First-principles data

FeGaSn (Fddd) by r2SCAN meta-GGA -> ρ_calc 7.52 g/cm³, energy relative to the most stable decomposition products 136 meV atom⁻¹, cohesive energy 3.53 eV/atom, density of states at the Fermi level 0.35 per eV per atom
MgCd₃S₄ (P4̄3m, no. 215) by r²SCAN+rVV10 -> ρ_calc 4.17 g/cm³, energy relative to the most stable decomposition products 17 meV atom⁻¹, cohesive energy 3.26 eV/atom
La₂InGe₂ (P4/mbm, no. 127) by r2SCAN meta-GGA -> ρ_calc 6.73 g/cm³, energy relative to the most stable decomposition products -41 meV atom⁻¹, cohesive energy 4.47 eV/atom, density of states at the Fermi level 0.47 per eV per atom
Cs₃AlTe₃ (P2₁/c, no. 14) by r²SCAN+rVV10 -> ρ_calc 4.33 g/cm³, energy relative to the most stable decomposition products -68 meV atom⁻¹, cohesive energy 3.12 eV/atom